Simulation summary

Compound & Space group & System & Theory & Remark & Result & measured \\
\hline
Ge$_2$SSe$_3$ & - & neutral Se vacancy (site 3 of 3) in a sheet, supercell of 36 atoms & PBE+D3 & doubtful & work function φ 5.16 eV & - \\
Y3In3Al2N8 & Cm & - & LDA & - & lattice parameter along the a axis 21.07 Å; unit-cell edge length b 3.242 Å; lattice parameter c 5.614 Å; density 6.762 g/cm3; nearest-neighbor distance averaged over all atoms 2.218 Å; angle between the a and c axes of the conventional cell 95.33 ° & - \\
Pt4SSe6Te & P3m1 & Cl substituting for Se (site 3 of 6), 1 in 24 & optB88-vdW & - & average DOS within approximately ±0.4 eV of the Fermi level 0.294 states/eV per atom & - \\
orthorhombic CdHgZnTe$_3$ (cadmium mercury zinc telluride) & Imm2 & (010) surface plane, t$_{film}$ = 6.7 Å & WC & - & E$_{vac}$ − E$_{CBM}$ 3.59 eV & - \\
corundum-type indium oxide & R-3c & (0001) surface plane, t$_{film}$ = 7.3 Å & PBEsol & - & E$_{vac}$ − E$_{CBM}$ 5.17 eV & In2O3 (Ia-3): electron affinity 4.45 eV \\
tetragonal Cu$_2$TlSe$_2$ (copper thallium selenide) & I4/mmm & (100) surface plane, t$_{film}$ = 5.7 Å & PBEsol & - & work function φ 5.15 eV & - \\
příbramite (CuSbSe2) & Pnma & (010) surface, 4.0 Å film & PBEsol & - & E$_{vac}$ − E$_{CBM}$ 4.30 eV & CuSbSe2 (Pnma): electron affinity 3.84 eV (hydrazine solution-processed film, from valence band edge plus gap) \\
orthorhombic GaAlP$_2$ (gallium aluminum phosphide) & Pmc2$_1$ & (010) surface plane, t$_{film}$ = 13.3 Å & HSE06@PBE & - & E$_{vac}$ − E$_{CBM}$ 3.51 eV & - \\
tetragonal Hf$_3$TiN$_4$ (hafnium titanium nitride) & I4/mmm & - & r2SCAN & - & average DOS within approximately ±0.4 eV of the Fermi level 0.356 states/eV per atom & - \\
tetragonal Pb$_3$STe$_2$ & I4/mmm & - & MACE-MPA-0 (machine-learned potential) & without LO-TO splitting & highest optical phonon frequency at Γ 187 1/cm & - \\
Li2TaNbO6 & R3 & - & MACE-MPA-0 (machine-learned potential) & - & formation enthalpy -2.76 eV per atom & - \\
cubic Al$_3$InP$_4$ (aluminum indium phosphide) & P-43m & neutral interstitial Li, relative to the pure elements, supercell of 32 atoms & MACE-MPA-0 (machine-learned potential) & - & energy of formation -0.04 eV & - \\
cubic Ni$_2$CuZn intermetallic & Fm-3m & (110) surface plane, t$_{film}$ = 6.1 Å & PBEsol & doubtful & average DOS within approximately ±0.2 eV of the Fermi level 0.737 states/eV per atom & - \\
w-boron nitride & - & (11-20) surface plane, t$_{film}$ = 6.4 Å & HSE06@PBE & - & calculated energy band gap 5.07 eV & bulk BN (phase not stated): band gap 6.0 eV (indirect) \\
MoCrAlC & P63mc & neutral Cr vacancy, 32-atom cell & r2SCAN & - & average DOS within approximately ±0.4 eV of the Fermi level 0.597 states/eV per atom & - \\
In2Al2PAs3 & R3m & Ge substituting for Al (site 2 of 2), 1 in 8 & LDA & - & lattice parameter along the a axis 4.098 Å; lattice parameter c 40.03 Å; ⟨d$_{NN}$⟩ (dopant site, 4-fold coordination) 2.517 Å; change in average atomic volume 0.752 % & - \\